Task: estimate the r2SCAN+rVV10 result for SnInAsO$_{6}$ (0001) [P312].
Answer: valence band maximum below the vacuum level 7.9 eV

Task: estimate the PBE result for Al on Al(100), at 150 K and 0.1 ML/s.
Answer: activation barrier for downward interlayer transport 0.416 eV

Task: estimate the r2SCAN result for Er4ReHO3(C2O4)2(HPO3)3·8H2O [P1] (remark: 4f moments left out).
Answer: net spin moment 0.0 μB per atom

Q: What does r2SCAN+rVV10 give for OsLi$_{2}$O$_{5}$ [Cm]?
A: The calculated direct band gap is 1.81 eV.